Computed values

Calculations on hexagonal CNb2Sb (P63/mmc) with LDA yield a total magnetic moment per atom of 0.0 μB/atom. Calculations on Ni3In2Se2 (R-3m) with r²SCAN yield a density of 7.80 g/cm³, an energy relative to competing phases of 27 meV atom⁻¹, a cohesion energy of 3.76 eV atom⁻¹ and a DOS(E_F) of 0.53 per eV per atom. Calculations on VO2(ClO2) (P21) with r2SCAN+rVV10 yield a density of 3.16 g/cm³, an energy relative to competing phases of 200 meV atom⁻¹ and a cohesion energy of 4.25 eV atom⁻¹. Calculations on cubic SnTeTh2 (Fm-3m) with r²SCAN yield an E_form of -0.8 eV atom⁻¹.